transition-state theory on optB88-vdW//r2SCAN+rVV10 gives the reaction O-H* + Ru(acac)2(CO)2 → O-Ru(acac)(CO)2* + Hacac (Ru(acac)2(CO)2 = bis(acetylacetonato)dicarbonylruthenium) on amorphous MoO3 with 4.1 OH per nm² (a model of molybdenum's native oxide) (1.46 nm² cell, gas at 10 Pa) (remark: r2SCAN+rVV10 missed its lab check on sticking probabilities; an upper limit; from a constrained structure, not a true saddle; one patch of a glass that a learned potential made; with estimated vibrations) an activation energy for reaction out of the adsorbed state from the Arrhenius equation at 250 °C of 0.69 eV, a log10(k/s⁻¹) from the adsorbed state at 250 °C of 4.4 and a log10 of the reactive sticking coefficient at 250 °C of -3.1.